formula & symmetry & case & theory & remark & result \\
\hline
zirconium germanate & Cmmm, No. 65 & biaxially strained by -1.5% in the (010) plane & TPSS & - & elastic strain energy 11.23 meV atom⁻¹; avg. in-plane stress (+ = tension) -10.42 GPa \\
silver gallium oxide & I$\bar{4}$2d, No. 122 & uniaxial strain ε = +2.4% along [110] & r²SCAN & - & elastic strain energy 1.744 meV atom⁻¹; uniaxial stress (tension positive) 1.710 GPa \\
rubidium silver rhodium hydride (Rb$_2$AgRhH$_6$) & P$\bar{3}$m1, No. 164 & biaxially strained by -4.5% in the (0001) plane & r²SCAN+D3(BJ)-ATM & - & elastic strain energy 11.25 meV atom⁻¹; avg. in-plane stress (+ = tension) -2.790 GPa \\
Zn5S4Te & P3m1 & -1% uniaxial strain along [1-100] & Stillinger-Weber (force field) & - & elastic strain energy 0.841 meV atom⁻¹; uniaxial stress (tension positive) -1.228 GPa \\
Li-V-Co-Al compound LiVCoAl & F$\bar{4}$3m, No. 216 & biaxially strained by +2.4% in the (001) plane & PET-OMat-S (machine-learned potential) & - & elastic strain energy 10.26 meV atom⁻¹; avg. in-plane stress (+ = tension) 5.553 GPa \\
Cd2Hg3S3Se2 & Imm2 & +2.4% biaxial strain in the (001) plane, other dimensions held & r²SCAN & doubtful: two programs disagree under PBEsol & elastic strain energy 10.81 meV atom⁻¹ \\
TaVWRu & P4mm & -1.5% uniaxial strain along [110] & PET-MAD-S 1.6 (machine-learned potential) & - & elastic strain energy 2.680 meV atom⁻¹; uniaxial stress (tension positive) -3.721 GPa \\
gurimite (barium orthovanadate) & - & (0001) biaxial strain, ε$_∥$ = -1.5%, ε$_⊥$ = 0 & TM & doubtful: the cell isn't fully relaxed & elastic strain energy 4.349 meV atom⁻¹; avg. in-plane stress (+ = tension) -2.709 GPa \\
PbSn4SeTe4 & I4mm & +3% biaxial strain in the (100) plane & LDA & - & elastic strain energy 11.52 meV atom⁻¹; avg. in-plane stress (+ = tension) 1.892 GPa \\
wurtzite ZnS & P63mc & +1% biaxial strain in the (10-10) plane & vdW-DF2 & - & elastic strain energy 1.362 meV atom⁻¹; avg. in-plane stress (+ = tension) 1.101 GPa \\
In2S & Cmcm & -1.5% biaxial strain in the (001) plane & r²SCAN+D4+SOC & doubtful & elastic strain energy 5.003 meV atom⁻¹ \\
w-aluminum nitride & - & shear strain of +2.25% between the [0001] and [11$\bar{2}$0] directions & PET-MAD-S 1.6 (machine-learned potential) & - & elastic strain energy 1.931 meV atom⁻¹; shear stress component 2.645 GPa \\
Si$_7$C & Pmm2, No. 25 & uniaxial [100] strain of -2.4%, laterally clamped & WC & - & elastic strain energy 5.594 meV atom⁻¹; uniaxial stress (tension positive) -4.338 GPa \\
hafnium germanate & Cmmm, No. 65 & biaxially strained by +1% in the (001) plane & PBEsol & - & elastic strain energy 2.423 meV atom⁻¹; avg. in-plane stress (+ = tension) 3.808 GPa \\
cadmium mercury telluride (Cd$_4$HgTe$_5$) & R3m, No. 160 & shear strain of +4.5% between the [11$\bar{2}$0] and [0001] directions & r²SCAN & - & elastic strain energy 2.711 meV atom⁻¹; shear stress component 0.547 GPa \\
MgZnO2 & P4/nmm & +1.5% uniaxial strain along [100] & PBEsol & - & elastic strain energy 1.525 meV atom⁻¹; uniaxial stress (tension positive) 3.571 GPa \\
SrLaAsS & R3m & +5.4% shear strain between [11-20] and [0001] & r²SCAN+D3(BJ)-ATM & - & elastic strain energy 11.71 meV atom⁻¹; shear stress component 2.422 GPa \\
lithium antimonide & Fm$\bar{3}$m, No. 225 & biaxially strained by +3% in the (001) plane & SevenNet-0 (machine-learned potential) & - & elastic strain energy 2.664 meV atom⁻¹; avg. in-plane stress (+ = tension) 0.786 GPa \\
Ca$_4$AsSeSCl & I$\bar{4}$m2, No. 119 & uniaxial strain ε = +1% along [100] & LDA & - & elastic strain energy 0.900 meV atom⁻¹; uniaxial stress (tension positive) 1.189 GPa \\
CsRbV2N4 & F-43m & +1% uniaxial strain along [110] & r²SCAN & - & elastic strain energy 0.701 meV atom⁻¹; uniaxial stress (tension positive) 1.272 GPa \\
chalcopyrite zinc germanium nitride & - & biaxially strained by -1% in the (001) plane & LDA & - & elastic strain energy 1.708 meV atom⁻¹; avg. in-plane stress (+ = tension) -2.477 GPa \\
tungsten molybdenum sulfide (W$_2$MoS$_6$) & Cm, No. 8 & biaxially strained by +2.4% in the (001) plane & r²SCAN+D3(BJ) & - & elastic strain energy 8.995 meV atom⁻¹; avg. in-plane stress (+ = tension) 3.147 GPa \\
barium titanium arsenide (BaTiAs$_2$) & P6$_3$/mmc, No. 194 & biaxially strained by +2.4% in the (0001) plane & PBEsol & doubtful & elastic strain energy 6.918 meV atom⁻¹ \\
chalcopyrite copper aluminum diselenide & - & (100) biaxial strain, ε$_∥$ = +2%, ε$_⊥$ = 0 & PBEsol & - & elastic strain energy 8.118 meV atom⁻¹; avg. in-plane stress (+ = tension) 2.925 GPa \\